Simulation summary

Formula, System, Functional, Remark, Result
Si(100)-(2×1) surface with every surface dimer terminated by one H per atom, "etch step H2O2(g) → H2O (near the surface, with no covalent bond to it) + O (on the site's own Si and its neighbour Si), with the surface's Si-Si (the named bond) parted (the first reaction of H2O2 near the Si-Si dimer bond of (*O)(*Si)(*SiH)SiH; O inserted in one of its back bonds), 1.18 nm² cell", HSE06-D3(BJ)//r²SCAN+rVV10, not checked against measurements, adsorption energy of the unreacted molecule (negative = exothermic) -0.30 eV; reaction energy referenced to the separated reactants -5.65 eV
hydroxylated α-cristobalite SiO2(101) with 4.9 single silanols per nm², "reaction O-H* + SiH4 → O-SiH3* + H2 (first ligand exchange), 1.63 nm² cell", ωB97M-V//r²SCAN+rVV10 with a CCSD(T) cluster correction, not checked against measurements, "precursor-state adsorption energy before reaction (negative = bound) -0.24 eV; reaction energy from separated reactants to separated products -0.92 eV; pre-desorption reaction energy, from separated reactants to adsorbed products -0.98 eV; energy required to desorb the gaseous product 0.06 eV"
H-covered Si(001)-2×1, "reaction SiCl4(g) + H* → SiCl3* + HCl(g) (exchange with a surface group; the two bonds swap partners) at a surface Ge atom next to Si, 2.36 nm² cell", r²SCAN+rVV10, not checked against measurements, precursor-state adsorption energy before reaction (negative = bound) -0.29 eV; reaction energy from separated reactants to separated products 0.32 eV
bare amorphous InGaZnO4, "etch step Cl2(g) → Cl (on 1 O) + Cl (on 1 Zn) (Cl2 breaking its Cl-Cl bond), 1.16 nm² cell", rev-vdW-DF2//r²SCAN+rVV10, not checked against measurements; one patch of a glass that a learned potential made, adsorption energy of the pre-reaction complex (negative if exothermic) -0.58 eV; ΔE_rxn from isolated reactants to product -1.09 eV
a-HfO2 with 6.7 OH/nm², "etch step HCl(g) → Cl (on 1 Hf) + H (on 1 O) (HCl splitting its H-Cl bond, starting over Hf and O), 1.19 nm² cell", HSE06-D3(BJ)//r²SCAN+rVV10, not checked against measurements; one patch of a glass that a learned potential made, adsorption energy of the unreacted molecule (negative = exothermic) -0.46 eV; reaction energy referenced to the separated reactants -1.20 eV
bare CoSi2(111) with Si-Co-Si trilayer termination, "etch step NF3(g) → F (on 1 Si) + NF2 (near the surface, with no covalent bond to it) (NF3 breaking its N-F bond), 1.10 nm² cell", r²SCAN+rVV10, not checked against measurements, adsorption energy of the unreacted molecule (negative = exothermic) -0.16 eV
clean Ge(111) 2×2 surface with Ge adatoms, "reaction BH3(g) → BH2* + H* (dissociative adsorption; BH2 goes to the Ge rest atom and H to the Ge adatom) at an adatom and the nearest rest atom (bare Ge and bare Ge), 1.66 nm² cell", rev-vdW-DF2//r²SCAN+rVV10, not checked against measurements, precursor-state adsorption energy before reaction (negative = bound) -1.12 eV
clean AlN(000-1)-(2×2) with Al adatoms, "reaction NH3(g) → NH2* + H* (dissociative adsorption; NH2 goes to the Al adatom and H to the N rest atom) at an adatom and the nearest rest atom (bare Al and bare N), 1.00 nm² cell", RPBE//r²SCAN+rVV10, not checked against measurements, "precursor-state adsorption energy before reaction (negative = bound) -1.43 eV; energy of reaction, from isolated reactants to product -2.73 eV"
bare W(110), "reaction N2H4 → NH2* + NH2* (dissociative adsorption), 1.13 nm² cell", RPBE//r²SCAN+rVV10, not checked against measurements, "precursor-state adsorption energy before reaction (negative = bound) -1.02 eV; energy of reaction, from isolated reactants to product -3.21 eV; reaction energy relative to the separated reactants, product at the best site found -3.63 eV"
hydrogen-passivated silicon (001) 2×1 surface with one buried P atom just under the reaction site, "reaction H(g) + H* → H2(g) (abstraction by a radical) at a surface Si atom, 2.36 nm² cell", rev-vdW-DF2//r²SCAN+rVV10, not checked against measurements, "precursor-state adsorption energy before reaction (negative = bound) -0.08 eV; reaction energy from separated reactants to separated products -2.44 eV; pre-desorption reaction energy, from separated reactants to adsorbed products -2.48 eV; energy required to desorb the gaseous product 0.05 eV"
clean silicon (001) 2×1 surface with one carbon atom just beneath the site, "reaction SiH2Cl2(g) → SiHCl2* + H* (dissociative adsorption) at the two atoms of one dimer (bare Si and bare Si), 2.36 nm² cell", rev-vdW-DF2//r²SCAN+rVV10, not checked against measurements, "precursor-state adsorption energy before reaction (negative = bound) -0.50 eV; energy of reaction, from isolated reactants to product -2.27 eV"
"β-Si3N4 (0001) surface with NH2 and NH densities of 6.0 and 6.0 nm⁻², respectively", "reaction N-AlCl2* + NH3 → N-AlCl(NH2)* + HCl (co-reactant's ligand exchange; following N-H* + AlCl3 → N-AlCl2* + HCl; the grafted Al is bonded to one N and two NH2 of the surface), 1.50 nm² cell", rev-vdW-DF2//r²SCAN+rVV10, not checked against measurements, "precursor-state adsorption energy before reaction (negative = bound) -0.41 eV; reaction energy from separated reactants to separated products 1.19 eV; overall reaction energy at the best site found, separated reactants to separated products 0.88 eV; pre-desorption reaction energy, from separated reactants to adsorbed products -0.11 eV; energy required to desorb the gaseous product 1.30 eV"